DFT results

Ca2CuZn4Ge3 in P-4m2 by hybrid DFT (HSE06) => energy of formation -0.33 eV/atom
Hg2ZnCdS4 in Pm, superlattice, 2/2 stacking by PET-MAD-S 1.6 (machine-learned potential) => energy of formation -0.56 eV/atom
YGe2 in I4_1/amd by DFT (PBEsol) => energy of formation -0.60 eV/atom
Ti2Co2SiGe in Pmc21, 4 + 4 superlattice by DFT (PBEsol) => energy of formation -0.79 eV/atom
Hf2Zr2MnFe3 in P4/mmm, superlattice, 4/4 stacking by DFT (PBEsol) (remark: doubtful) => largest spin moment on one atom 0.136 μB
Pb3NBi in P63/mmc by DFT-LDA => volume 25.1 Å³/atom
HfZrZnN in C2/m, 2 + 2 superlattice by DFT (PBEsol) => energy of formation -1.12 eV/atom
Bi2VSbO8 in I-4, superlattice, 1/1 stacking by hybrid DFT (HSE06) => volume 13.2 Å³/atom
MgHfZr in P2/m, superlattice, 1/1 stacking by DFT (r2SCAN) => density of states within about 0.4 eV of the Fermi level 0.634 states/eV per atom
Hf2Zr2FeCoNi2 in Amm2, superlattice, 2/2 stacking by DFT (r2SCAN) => energy of formation -0.26 eV/atom
Ag2ScAlO4 in P2/c, 2 + 2 superlattice by DFT (PBEsol) => hole mass (harmonic mean over directions) 1.625 m_e, shear modulus (Hill average) 50.24 GPa, Young's modulus (Hill average) 135.6 GPa, Poisson's ratio (Hill average) 0.350, longitudinal speed of sound in a polycrystal 6.022 km/s, transverse speed of sound in a polycrystal 2.896 km/s
Ta2RhAuCo2Cd2 in P-4m2, 1 + 1 superlattice by DFT (PBEsol) => net moment 0.07 μB/atom